DFT results

1. non-crystalline As2Se3, one NO molecule, lowest-energy interstitial site of one cell, centre 2.7 Å from the nearest pristine host atom, shortest contact with the host N···Se 2.91 Å, static configuration: r2SCAN+rVV10 (remark: a learned potential made the glass; the search can miss sites where the gas takes an electron or reacts) sum of the net Bader charges of the molecule's atoms -0.15 e, fraction of the gas-phase spin moment remaining localized on the molecule 0.95, separation of the bonded atoms in the molecule 1.175 Å, maximum displacement d_max of any glass atom 0.48 Å, E_strain (glass) 0.04 eV
2. non-crystalline GeSe2, one H2 molecule, at one cell's bottleneck, in a ring of 10 Ge and 10 Se atoms, centred 2.5 Å from the nearest atom of the undisturbed glass, closest contact H to Se 2.54 Å, at the transition state: r2SCAN+rVV10 (remark: a learned potential made the glass) sum of the net Bader charges of the molecule's atoms -0.03 e, separation of the bonded atoms in the molecule 0.749 Å, maximum displacement d_max of any glass atom 0.40 Å, E_strain (glass) 0.10 eV
3. amorphous TiSi2O6, one CO2 molecule, at one cell's lowest site, centred 3.13 Å from the nearest atom of the undisturbed glass, closest contact O to Ti 2.54 Å, at rest: r2SCAN+rVV10 (remark: a learned potential made the glass; for the intact gas, which may also react with the glass) sum of the net Bader charges of the molecule's atoms -0.01 e, bond length (maximum over the molecule's bonds) 1.170 Å, maximum displacement d_max of any glass atom 0.09 Å, E_strain (glass) 0.04 eV
4. amorphous Ta3N5, one H2 molecule, at one cell's lowest site, centred 2.44 Å from the nearest atom of the undisturbed glass, closest contact H to N 2.24 Å, at rest: r2SCAN+rVV10 (remark: a learned potential made the glass; for the intact gas, which may also react with the glass) sum of the net Bader charges of the molecule's atoms -0.02 e, separation of the bonded atoms in the molecule 0.763 Å, maximum displacement d_max of any glass atom 0.07 Å, E_strain (glass) 0.03 eV
5. non-crystalline SnO2, one N2 molecule, lowest-energy interstitial site of one cell, centre 2.24 Å from the nearest pristine host atom, shortest contact with the host N···O 2.39 Å, static configuration: r2SCAN+rVV10 (remark: a learned potential made the glass; for the intact gas, which may also react with the glass) sum of the net Bader charges of the molecule's atoms -0.08 e, separation of the bonded atoms in the molecule 1.114 Å, maximum displacement d_max of any glass atom 0.29 Å, E_strain (glass) 0.34 eV